1. β-Si3N4(0001) with 6.0 NH2/nm² and 6.0 NH/nm², band of the N-H stretch of NH bonded to two Si (one mode per cell) at the reacting site after the step N-H* + HfBr4 → N-HfBr3* + HBr, computational cell 1.5 nm² in area: rev-vdW-DF2 (remark: the product may have lower forms) mean length of the stretching bonds 1.023 Å
2. Si–H bond cleavage in the silicon cluster model Si(SiH3)3-H by HF2⁻ in aqueous solution, no explicit water beyond the model, etchant concentration 1 mol·L⁻¹, associative mechanism: DLPNO-CCSD(T)/CBS//B3LYP-D4 plus ωB97M-V/SMD solvation (remark: this method missed its lab check; with so few waters the barrier may be far off) Gibbs energy barrier at 25 °C (largest rise from the reactants or any minimum reached first) 87.7 kJ/mol, log10 of the Eyring rate per bond in s⁻¹ (25 °C, 1 mol/L of etchant) -2.6
3. the reaction SiICH2CHCH2* → SiCH2CHCH2* + I* on Ni/Si-terminated NiSi(010) (axes b < a < c): r²SCAN+rVV10//rev-vdW-DF2 (remark: the same calculation in rev-vdW-DF2 missed its lab check) activation barrier from the adsorbed reactant 0.16 eV
4. H + Sn(CH3)4 → H2 + Sn(CH2)(CH3)3 (abstraction, gas phase): ωB97X-D3(BJ) Hirshfeld charge on the Sn in the first product 0.51 e, H-H distance (new bond in the second product) 0.76 Å, H-H Mayer bond order (new bond in the second product) 1.00
5. V_As near the Al2O3/As-terminated GaAs(001) interface, 0.7 Å into the GaAs from its upper (001) interface with Al2O3, arsenic-terminated (interface 1): HISS (remark: one site in one model; one charge is only metastable; includes a wider rearrangement of the stack; the defect moves or rebonds away from this site; the carrier is trapped on other atoms nearby; the same calculation in HSE06 missed its lab check) transition level above valence band of GaAs (-1/-2) 1.83 eV
6. amorphous gallium zinc oxide with an atomic Ga:Zn ratio of 1:2, Ga atom (bonded to 4 O; 3.35 Å from the defect) at an O vacancy holding one H (charge -1; as H on metal; the missing O was bonded to 1 Ga and 3 Zn; nearest metals Ga at 1.8 Å, Zn at 2.1 Å, Zn at 2.2 Å, Zn at 2.8 Å and Zn at 3.2 Å): r²SCAN (remark: not checked against measurements; a learned potential made the glass; metals trap two of the electrons, and in HSE06 such forms are almost never as stable as charge +1; without the cell's charged background, about 0.2 eV higher per unit of positive charge; with the core hole its sign may differ) initial-state Ga 1s binding-energy shift (relative to its element's mean in the defect-free film) 0.15 eV, initial-state Ga 1s binding-energy shift (relative to the same atom without the defect) 0.35 eV
7. adsorbate-free Ir(111), Si atom (in C8H20N2Si; bonded to 2 N, and to 2 Ir of the surface) of reacted SiH2(NHtBu)2 (split into C8H20N2Si (on Ir) and 2 × H (on Ir)), at a coverage of 0.63/nm²: RPBE ΔSCF on r²SCAN+rVV10 geometries (remark: its lab check passed, but had no case like this; other products may be lower) core-level Si 2p3/2 binding energy (from the Fermi level, calibrated to one measured line) 99.94 eV
8. a 2-atom Ta cluster on bare C54-TiSi2(001), lowest form found, including any reaction with the surface: RPBE (remark: the same calculation in r2SCAN+rVV10 missed its lab check; may include a change of the surface itself; it reacts with the surface, and a lower structure may well be missing; the thin slab distorts; the surface is metastable, as it has a lower form) binding energy per atom against isolated adatoms (positive if bound) -0.51 eV, energy per atom relative to the bulk metal -0.08 eV, binding energy per atom against free atoms (positive if bound) 7.55 eV